Calculated properties

| formula | system | theory | remark | result |
|---|---|---|---|---|
| a-Ta3N5 | reaction Ta-N + HCl → Ta-Cl + H-N of one molecule with one Ta-N bond, one bond chosen for a low-lying TS, d(Ta–N) = 1.97 Å, ∠Ta–N–Ta = 100° and 135° from this bond, 5 N on the attacked Ta, 3 Ta on the leaving N | PBE0-D3(BJ) on r²SCAN+rVV10 geometries | a learned potential made the glass; the molecule falls apart with no barrier; the attacked bond doesn't fully break | calculated gap of the cell at Γ (in the product) 2.60 eV |
| amorphous Na2Si2O5 | reaction Na-O + HF → Na-F + H-O of one molecule with one Na-O bond, at one 2.39 Å bond picked as typical, with the attacked Na bonded to 4 O, and the leaving O to 1 Si and 5 Na at angles of 80°, 81°, 105°, 117° and 155° to the bond | r²SCAN+rVV10 | a learned potential made the glass | calculated gap of the cell at Γ (before the molecule comes) 4.21 eV |
| borophosphosilicate glass with three B and two P to 14 Si (modelled as Si28B6P4O75) | reaction Si-O + HBr → Si-Br + H-O of one molecule with one Si-O bond, at one 1.62 Å bond picked for a low transition state, with the attacked Si bonded to 4 O, and the leaving O to 2 Si at an angle of 137° to the bond | r²SCAN+rVV10 | the glass is a bond-switching model | calculated gap of the cell at Γ (before the molecule comes) 5.71 eV; calculated gap of the cell at Γ (with the molecule beside it, before it reacts) 5.67 eV; calculated gap of the cell at Γ (at the transition state) 5.67 eV; calculated gap of the cell at Γ (in the product) 5.72 eV |
| a-GeO2 | reaction Ge-O + NH3 → Ge-NH2 + H-O of one molecule with one Ge-O bond, one site chosen for a low-lying TS, d(Ge–O) = 1.77 Å, ∠Ge–O–Ge = 114°, 4 O on the attacked Ge, 2 Ge on the leaving O | PBE0-D3(BJ) on r²SCAN+rVV10 geometries | a learned potential made the glass | calculated gap of the cell at Γ (before the molecule comes) 5.71 eV; calculated gap of the cell at Γ (with the molecule beside it, before it reacts) 5.08 eV; calculated gap of the cell at Γ (at the transition state) 4.42 eV; calculated gap of the cell at Γ (in the product) 4.76 eV |
| silicon-rich hydrogenated amorphous silicon nitride (SiN:H) with 13% H (modelled as Si52N56H16) | reaction Si-N + HCl → Si-Cl + H-N of one molecule with one Si-N bond, at one 1.76 Å bond picked for a low transition state, with the attacked Si bonded to 3 N and 1 Si, and the leaving N to 3 Si at angles of 106° and 117° to the bond | r²SCAN+rVV10 | the glass is a bond-switching model; the highest of 2 saddles; the attacked bond doesn't fully break | calculated gap of the cell at Γ (at the transition state) 2.49 eV |
| a-SrTiO3 | reaction Ti-O + HCl → Ti-Cl + H-O of one molecule with one Ti-O bond, for one 1.8 Å bond taken as typical, with O (coordinated to 1 Ti and 3 Sr, at 109°, 114° and 124° to the bond) displaced from the attacked Ti (4-fold coordinated by O) | PBE0-D3(BJ) on r²SCAN+rVV10 geometries | a learned potential made the glass | calculated gap of the cell at Γ (before the molecule comes) 5.25 eV |
| amorphous Al3O3N | reaction Al-N + H2 → Al-H + H-N of one molecule with one Al-N bond, at one 1.85 Å bond picked as typical, with the attacked Al bonded to 2 O and 2 N, and the leaving N to 4 Al at angles of 85°, 107° and 125° to the bond | PBE0-D3(BJ) on r²SCAN+rVV10 geometries | a learned potential made the glass | calculated gap of the cell at Γ (before the molecule comes) 5.35 eV; calculated gap of the cell at Γ (with the molecule beside it, before it reacts) 5.53 eV |
| a-GeSe | reaction Ge-Ge + NH3 → Ge-NH2 + H-Ge of one molecule with one Ge-Ge bond, typical homopolar bond of 2.6 Å, target Ge with 3 Se and 1 Ge neighbours, departing Ge with 2 Se and 1 Ge making 94° and 103° with the bond | PBE0-D3(BJ) on r²SCAN+rVV10 geometries | a learned potential made the glass | calculated gap of the cell at Γ (before the molecule comes) 1.92 eV; calculated gap of the cell at Γ (with the molecule beside it, before it reacts) 1.96 eV |
| amorphous TeO2 | reaction Te-O + H2O → Te-OH + H-O of one molecule with one Te-O bond, at one 2.13 Å bond picked for a low transition state, with the attacked Te bonded to 4 O, and the leaving O to 2 Te at an angle of 112° to the bond | r²SCAN+rVV10 | a learned potential made the glass; a higher saddle may lie on the way | calculated gap of the cell at Γ (at the transition state) 3.04 eV |
| a-HfSiO4 | reaction Si-O + NH3 → Si-NH2 + H-O of one molecule with one Si-O bond, one site selected for a low-lying product, d(Si–O) = 1.59 Å, ∠Si–O–Hf = 103°, attacked Si with 4 O neighbors, leaving O with 1 Si and 1 Hf | PBE0-D3(BJ) on r²SCAN+rVV10 geometries | a learned potential made the glass; the highest of 2 saddles | calculated gap of the cell at Γ (at the transition state) 6.12 eV |
| a-As2Se3 | reaction As-As + H2 → As-H + H-As of one molecule with one As-As bond, one 2.54 Å As–As bond picked for a low transition state, attacked As bonded to 2 Se and 1 As, leaving As bonded to 2 Se and 1 As at 84° and 99° to the bond | PBE0-D3(BJ) on r²SCAN+rVV10 geometries | a learned potential made the glass; the gap nearly closes, so one determinant may be unreliable | calculated gap of the cell at Γ (at the transition state) 0.87 eV |
| a-Zr2Al2O7 | reaction Zr-O + H2 → Zr-H + H-O of one molecule with one Zr-O bond, single site chosen for a low-energy product: bond length 2 Å, Zr under attack bound to 6 O, departing O bound to 3 Zr with angles of 103° and 126° to that bond | PBE0-D3(BJ) on r²SCAN+rVV10 geometries | a learned potential made the glass | calculated gap of the cell at Γ (before the molecule comes) 6.20 eV; calculated gap of the cell at Γ (with the molecule beside it, before it reacts) 6.32 eV |
| a-In2O3 | reaction In-O + CH3OH → In-OCH3 + H-O of one molecule with one In-O bond, for one representative 2.05 Å In–O bond, attacked In coordinated by 6 O, leaving O by 3 In, at 102° and 130° to the breaking bond | PBE0-D3(BJ) on r²SCAN+rVV10 geometries | a learned potential made the glass | calculated gap of the cell at Γ (before the molecule comes) 2.84 eV |
| a-La2Si2O7 | reaction Si-O + HBr → Si-Br + H-O of one molecule with one Si-O bond, one site chosen for a low-lying TS, bond length 1.61 Å, attacked Si neighbors: 4 O, leaving O neighbors: 1 Si + 2 La, angles to the bond: 97°, 113° | PBE0-D3(BJ) on r²SCAN+rVV10 geometries | a learned potential made the glass | calculated gap of the cell at Γ (before the molecule comes) 6.96 eV |
| amorphous Zn2SiO4 | reaction Si-O + H2 → Si-H + H-O of one molecule with one Si-O bond, at one 1.65 Å bond picked for a low product, with the attacked Si bonded to 4 O, and the leaving O to 1 Si and 2 Zn at angles of 91° and 111° to the bond | PBE0-D3(BJ) on r²SCAN+rVV10 geometries | a learned potential made the glass; reducing the cations instead may be far more favourable | calculated gap of the cell at Γ (at the transition state) 3.80 eV; calculated gap of the cell at Γ (in the product) 4.85 eV |
| hydrogen-free a-SiOC containing 9 at.% carbon (Si42C10O64 cell) | reaction Si-C + H2S → Si-SH + H-C of one molecule with one Si-C bond, at a 1.93 Å scissile bond chosen as representative, where the attacked silicon has 2 O and 2 C ligands and the leaving carbon binds 4 Si, its other bonds at 108°, 111° and 127° to this one | PBE0-D3(BJ) on r²SCAN+rVV10 geometries | the glass is a bond-switching model | calculated gap of the cell at Γ (before the molecule comes) 7.16 eV; calculated gap of the cell at Γ (with the molecule beside it, before it reacts) 5.99 eV; calculated gap of the cell at Γ (at the transition state) 5.50 eV; calculated gap of the cell at Γ (in the product) 6.26 eV |
| OSG (SiCOH) with a Si-CH2-Si to Si-O-Si ratio of 1:3 (Si32C16O48H32 cell) | reaction Si-O + CH3OH → Si-OCH3 + H-O of one molecule with one Si-O bond, a single typical 1.62 Å bond between the attacked Si (bound to 3 O, 1 C) and the leaving O (bound to 2 Si, bond angle 143°) | PBE0-D3(BJ) on r²SCAN+rVV10 geometries | the glass is a bond-switching model; a higher saddle may lie on the way | calculated gap of the cell at Γ (at the transition state) 6.98 eV |
| a-GeS2 | reaction Ge-S + HBr → Ge-Br + H-S of one molecule with one Ge-S bond, one site picked for a low-lying product, d(Ge–S) = 2.14 Å, ∠Ge–S–Ge = 104°, attacked Ge bound to 3 S, leaving S to 2 Ge | PBE0-D3(BJ) on r²SCAN+rVV10 geometries | a learned potential made the glass | calculated gap of the cell at Γ (before the molecule comes) 2.79 eV |
| a-MgSiO3 | reaction Si-O + H2 → Si-H + H-O of one molecule with one Si-O bond, one site chosen for a low-lying TS, bond length 1.56 Å, attacked Si neighbors: 4 O, leaving O neighbors: 1 Si + 1 Mg, Si–O–Mg angle: 144° | PBE0-D3(BJ) on r²SCAN+rVV10 geometries | a learned potential made the glass | calculated gap of the cell at Γ (before the molecule comes) 6.43 eV; calculated gap of the cell at Γ (with the molecule beside it, before it reacts) 6.56 eV |
| amorphous SiO2 containing one OH for every six silicon atoms (simulated as Si36O75H6) | reaction Si-O + H2S → Si-SH + H-O of one molecule with one Si-O bond, for one representative 1.59 Å Si–O bond, attacked Si coordinated by 4 O, leaving O by 2 Si, Si–O–Si angle 172° | PBE0-D3(BJ) on r²SCAN+rVV10 geometries | the glass is a bond-switching model; the attacked bond doesn't fully break | calculated gap of the cell at Γ (at the transition state) 6.23 eV; calculated gap of the cell at Γ (in the product) 6.38 eV |